{"formula": "MgPtAl2", "sg": "Cmcm", "xc": "DFT (r2SCAN)", "theoretical band gap with spin-orbit coupling [eV]": 0.00}
{"formula": "Sr2Ni4SnSi", "sg": "P-3m1", "xc": "DFT (r2SCAN)", "theoretical band gap with spin-orbit coupling [eV]": 0.00}
{"formula": "ScIrZn", "sg": "P-62m", "xc": "DFT (r2SCAN)", "theoretical band gap with spin-orbit coupling [eV]": 0.00}
{"formula": "CaIrSiN", "sg": "P4/nmm", "xc": "hybrid DFT (HSE06)", "theoretical band gap with spin-orbit coupling [eV]": 0.00}
{"formula": "NaInGe", "sg": "F-43m", "xc": "hybrid DFT (HSE06)", "theoretical band gap with spin-orbit coupling [eV]": 0.00}
{"formula": "TiRhPdAu", "sg": "Pmmm", "xc": "DFT (r2SCAN)", "theoretical band gap with spin-orbit coupling [eV]": 0.00}
{"formula": "Ag8Au", "sg": "I4/mmm", "xc": "DFT (r2SCAN)", "theoretical band gap with spin-orbit coupling [eV]": 0.00}
{"formula": "La3Pt4P4", "sg": "Immm", "xc": "DFT (r2SCAN)", "theoretical band gap with spin-orbit coupling [eV]": 0.00}
{"formula": "Rb6PaO6", "sg": "R-3", "xc": "DFT (r2SCAN)", "theoretical band gap with spin-orbit coupling [eV]": 0.00}
{"formula": "CuInUTe3", "sg": "Cmcm", "xc": "r²SCAN+rVV10", "theoretical band gap with spin-orbit coupling [eV]": 0.00}
{"formula": "Ag3PuF8", "sg": "C2/m", "xc": "r²SCAN+U", "theoretical band gap with spin-orbit coupling [eV]": 0.00}
{"formula": "RbPdThS3", "sg": "P21/m", "xc": "hybrid DFT (HSE06)", "theoretical band gap with spin-orbit coupling [eV]": 0.00}